DFT results

compound  space group  case  method  calculated E_gap [eV]
ordered Hf0.5Zr0.5Se2  R-3m  (0001)-plane biaxial strain: -3%  PBE  0.00